DFT results

gaseous GeMeBr3⁺, doublet, cation of: tribromo(methyl)germane; ωB97X-D3(BJ); d(Ge–C) 1.913 Å; min. Ge-Br distance (centre to ligand) 2.217 Å; maximum Ge–Br distance (central atom to ligand) 2.348 Å; smallest angle subtended at germanium by two bonded bromine atoms 76 deg; θ_max(Br–Ge–Br) 111 deg; minimum Br-Ge-C angle 114 deg
gaseous GeMe3(NC4H8)⁺, doublet, cation of: trimethyl(pyrrolidino)germane; ωB97X-D3(BJ); distance between the central Ge atom and a coordinating C atom 1.930 Å; d(Ge–N) 1.972 Å; smallest angle subtended at germanium by two bonded carbon atoms 115 deg; θ_max(C–Ge–C) 116 deg; minimum C-Ge-N angle 101 deg; largest angle subtended at Ge by C and N 104 deg
gaseous GeMe3(dmae), name: (2-dimethylaminoethoxy)trimethylgermane; ωB97X-D3(BJ); distance between the central Ge atom and a coordinating C atom 1.946 Å; d(Ge–O) 1.797 Å; d(Ge–N) 3.374 Å; smallest angle subtended at germanium by two bonded carbon atoms 110 deg; θ_max(C–Ge–C) 113 deg; minimum C-Ge-N angle 74 deg
gaseous Ge(CF3)Cl3; PBE0-D3(BJ); Ge-C internuclear separation (center-ligand) 2.008 Å; Ge-Cl internuclear separation (center-ligand) 2.115 Å; IAO partial charge of the central Ge atom 0.97 e; Bader partial charge on the Ge centre 1.87 e
gaseous Ge(tBu)4; PBE0-D3(BJ); Ge-C internuclear separation (center-ligand) 2.036 Å; IAO partial charge of the central Ge atom 0.79 e; Bader partial charge on the Ge centre 1.42 e
gaseous Ge(nPr)4; PBE0-D3(BJ); Ge-C internuclear separation (center-ligand) 1.961 Å; IAO partial charge of the central Ge atom 0.96 e; Bader partial charge on the Ge centre 1.56 e
gaseous GeMe(OMe)3, name: trimethoxy(methyl)germane; ωB97X-D3(BJ); distance between the central Ge atom and a coordinating C atom 1.919 Å; min. Ge-O distance (centre to ligand) 1.761 Å; maximum Ge–O distance (central atom to ligand) 1.776 Å; minimum C-Ge-O angle 108 deg; largest angle subtended at Ge by C and O 115 deg; smallest angle subtended at germanium by two bonded oxygen atoms 104 deg
gaseous GeMe(OH)2⁻, singlet, anion of: dihydroxo(methyl)germanium; ωB97X-D3(BJ); d(Ge–C) 2.028 Å; min. Ge-O distance (centre to ligand) 1.884 Å; maximum Ge–O distance (central atom to ligand) 1.898 Å; minimum C-Ge-O angle 92 deg; largest angle subtended at Ge by C and O 97 deg; ∠O–Ge–O 97 deg
gaseous GeMe(OMe)2⁺, singlet, cation of: dimethoxo(methyl)germanium; ωB97X-D3(BJ); distance between the central Ge atom and a coordinating C atom 1.902 Å; min. Ge-O distance (centre to ligand) 1.692 Å; maximum Ge–O distance (central atom to ligand) 1.702 Å; minimum C-Ge-O angle 120 deg; largest angle subtended at Ge by C and O 127 deg; ∠O–Ge–O 113 deg
gaseous GeMe3(SiCl3), name: trimethyl(trichlorosilyl)germane; ωB97X-D3(BJ); distance between the central Ge atom and a coordinating C atom 1.950 Å; d(Ge–Si) 2.357 Å; ∠C–Ge–C 111 deg; angle between the Ge–C and Ge–Si bonds 108 deg
gaseous GeMe(SiH3)⁺, doublet, cation of: methyl(silyl)germanium; ωB97X-D3(BJ); d(Ge–C) 1.925 Å; d(Ge–Si) 2.444 Å; angle between the Ge–C and Ge–Si bonds 120 deg
ligand-exchange pathway from GeCl₄ + Al(C₂H₅)₃ to GeCl₃CH₂CH₃ + Al(C₂H₅)₂Cl in the gas phase; ωB97X-D3(BJ); Ge-C distance (new bond, first product) 1.93 Å; BO_Mayer(Ge–C) of the new bond in product 1 1.04; Hirshfeld charge of Ge in the first product 0.42 e; interatomic distance R(Al-Cl) of the newly created bond in the second product 2.11 Å; Al–Cl Mayer bond order in the second product (new bond) 1.14; q(Al) (Hirshfeld, second product) 0.56 e